DFT results

| Formula | Symmetry | Case | Theory | Remark | Isotropic ²⁹Si hyperfine parameter A$_{iso}$ [MHz] | b(²⁹Si) (A∥ = a + 2b) [MHz] |
|---|---|---|---|---|---|---|
| 4H-SiC | P63mc | Be on Si's site, 4H polytype, charge -1, spin 1/2, on the hexagonal site of Si, about Cs symmetry, nucleus: Si with 4 C at 1.85 to 1.90 Å, 1.85 Å from the atom with the most spin, mean of 2 alike | DFT-HSE06 | the isotropic part lacks core polarization | 27.2 | 0.80 |
| diamond cubic Si | Fd-3m | Se on Si's site next to interstitial Ni, charge +1, spin 1/2, about Cs symmetry, nucleus: Si with 3 Si at 2.33 to 2.35 Å and 1 Se at 2.46 Å, 4.14 Å from the atom with the most spin | PBEsol on HSE06 geometries | probably depends on the cell's size; the isotropic part lacks core polarization | -13.7 | -9.25 |